Within r2SCAN+rVV10, C14H20ClN (P21) is found to have an energy offset between the first and second valence bands of 0.12 eV.

tetragonal Li2BaBr4 (#122) was studied in r2SCAN+rVV10, where its energy offset between the first and second valence bands equals 0.03 eV.

Within r2SCAN+rVV10, Mg3In2S6 (R3) is found to have an energy offset between the first and second valence bands of 0.40 eV.

Within r2SCAN+rVV10, triclinic RbAlBr6 (#1) is found to have an energy offset between the first and second valence bands of 0.01 eV.

CdInGaTe2Se2 (C2) was studied in r2SCAN+rVV10, where its energy offset between the first and second valence bands equals 0.08 eV.

orthorhombic RhF3 (#62) was studied in DFT (r2SCAN), where its energy offset between the first and second valence bands equals 0.13 eV.

cubic Fr2NaAsBr6 (#225) was studied in r2SCAN+rVV10, where its energy offset between the first and second valence bands equals 0.20 eV.

orthorhombic FrAgCl2 (#63) was studied in r2SCAN+rVV10, where its energy offset between the first and second valence bands equals 0.00 eV.

monoclinic Na3NpO4(O2) (#14) was studied in DFT (r2SCAN), where its energy offset between the first and second valence bands equals 0.00 eV.

Within r2SCAN+rVV10, monoclinic Tl3TbEr2Te6 (#12) is found to have an energy offset between the first and second valence bands of 0.91 eV.

Within r2SCAN+rVV10, trigonal LiGeSbTe3 (#156) is found to have an energy offset between the first and second valence bands of 0.20 eV.

orthorhombic KNbWO6 (#46) was studied in DFT (r2SCAN), where its energy offset between the first and second valence bands equals 0.00 eV.

Within DFT (r2SCAN), monoclinic Cu2CdGeSe3S (#8) is found to have an energy offset between the first and second valence bands of 0.00 eV.

Within DFT (r2SCAN), monoclinic NaBaBO3 (#12) is found to have an energy offset between the first and second valence bands of 0.08 eV.

Within r2SCAN+rVV10, SrInAs (P3m1) is found to have an energy offset between the first and second valence bands of 1.38 eV.

Within r2SCAN+rVV10, triclinic K2AgPS4 (#2) is found to have an energy offset between the first and second valence bands of 0.07 eV.

Within r2SCAN+rVV10, monoclinic YSc2In3Se6 (#12) is found to have an energy offset between the first and second valence bands of 1.55 eV.

Within DFT (r2SCAN), monoclinic PrDyO2(OH)2 (#6) is found to have an energy offset between the first and second valence bands of 0.32 eV.

SrB2S4 (R-3) was studied in DFT (r2SCAN), where its energy offset between the first and second valence bands equals 0.00 eV.

triclinic TlAlSi3O8 (#2) was studied in DFT (r2SCAN), where its energy offset between the first and second valence bands equals 0.00 eV.

orthorhombic BaGaF5 (#19) was studied in DFT (r2SCAN), where its energy offset between the first and second valence bands equals 0.00 eV.

orthorhombic CaBiGaO4 (#63) was studied in DFT (r2SCAN), where its energy offset between the first and second valence bands equals 0.00 eV.

monoclinic InGeF7 (#4) was studied in DFT (r2SCAN), where its energy offset between the first and second valence bands equals 0.03 eV.

Rb2TeBr2Cl4 (I4/m) was studied in r2SCAN+rVV10, where its energy offset between the first and second valence bands equals 1.13 eV.

monoclinic La5O4F7 (#5) was studied in DFT (r2SCAN), where its energy offset between the first and second valence bands equals 0.02 eV.

Within r2SCAN+rVV10, monoclinic C6H4Br2 (#14) is found to have an energy offset between the first and second valence bands of 0.00 eV.

monoclinic SnSiO3 (#13) was studied in DFT (r2SCAN), where its energy offset between the first and second valence bands equals 0.00 eV.

Within DFT (r2SCAN), orthorhombic Na2CuAlAs2 (#72) is found to have an energy offset between the first and second valence bands of 0.37 eV.

Within r2SCAN+rVV10, triclinic C9H6AuClN3PS3 (#2) is found to have an energy offset between the first and second valence bands of 0.00 eV.

CaIn2As2 (P63/mmc) was studied in r2SCAN+rVV10, where its energy offset between the first and second valence bands equals 0.85 eV.

Na3Pm3HfS8 (R-3m) was studied in r2SCAN+rVV10, where its energy offset between the first and second valence bands equals 0.00 eV.

Within DFT (r2SCAN), trigonal BaZn2F6 (#162) is found to have an energy offset between the first and second valence bands of 0.05 eV.